rock-salt YP by PET-OMAD-S (machine-learned potential) -> compression modulus 93 GPa
cobalt silicide (Co5Si) (Cmmm) by PET-OMat-S (machine-learned potential) (remark: without LO-TO splitting) -> highest optical phonon frequency at Γ 305 cm-1